Formula	Space group	Functional	Elastic modulus C13 [GPa]	Elastic modulus C33 [GPa]	Elastic modulus C44 [GPa]	Maximum spin magnetic moment on a single atom [Bohr magnetons]	Poisson's ratio (Voigt–Reuss–Hill average)	Longitudinal wave velocity of the polycrystalline aggregate [km/s]
AgCo3Mo2	P-6m2	DFT (PBEsol)	129.2	360.0	66.91	0.574	0.356	5.474